At the rev-vdW-DF2 level, an ordered monolayer of the aminosilane C15H35NSi (O-H* + R-SiMe2(NMe2) → O-SiMe2R* + HNMe2, R = undecyl) on hydroxylated α-Al2O3(0001), with 15.3 bridging OH per nm² (2.04 molecules per nm², 2 per cell) (remark: this kind of calculation missed its lab check; such changes were mostly too negative) shows a ΔWF upon coating (vacuum-level offset, band bending not included) of 0.27 eV.
At the optB88-vdW on rev-vdW-DF2 geometries level, an ordered monolayer of the sulfonic acid C12H26O3S (R-SO3H → RSO3* + ½ H2, R = dodecyl) on adsorbate-free Cu(100) surface (coverage 4.51 molecules nm⁻², 2 per surface cell) (remark: this kind of calculation missed its lab check; such changes were mostly too negative; noisy by about 0.05 eV) shows a ΔΦ of -1.18 eV.
According to optB88-vdW on rev-vdW-DF2 geometries, an ordered monolayer of the alcohol C8H18O (R-OH → RO* + ½ H2, R = octyl) on bare W(110) (4.72 molecules per nm², 1 per cell) (remark: this kind of calculation missed its lab check; such changes were mostly too negative; noisy by about 0.05 eV) has a ΔΦ of -2.34 eV.
At the BEEF-vdW on rev-vdW-DF2 geometries level, an ordered monolayer of the carboxylic acid C13H26O2 (R-COOH → RCOO* + H*, R = dodecyl, H* on a surface anion) on unmodified HfO2(-111) in the monoclinic phase (coverage 4.58 molecules nm⁻², 2 per surface cell) (remark: this kind of calculation missed its lab check; such changes were mostly too negative) shows a ΔWF upon coating (vacuum-level offset, band bending not included) of -1.41 eV.
At the BEEF-vdW on rev-vdW-DF2 geometries level, an ordered monolayer of the phosphonic acid C11H25O4P (R-PO(OH)2 → RPO3H* + H*, R = 11-hydroxyundecyl, H* on a surface anion) on bare (101)-oriented anatase TiO2 substrate (coverage 2.58 molecules nm⁻², 1 per surface cell) (remark: this kind of calculation missed its lab check; such changes were mostly too negative) shows a ΔWF upon coating (vacuum-level offset, band bending not included) of -0.73 eV.